DFT results

At the PBEsol level, m-phase ZrO$_2$ (P21/c) containing silicon at 3.12% and cerium at 3.12% of all cations (cell and ions relaxed to zero stress, single Zr$_{30}$SiCeO$_{64}$ SQS cell) (remark: not checked against measurements) shows an orientationally averaged ε$_∞$ of 5.29.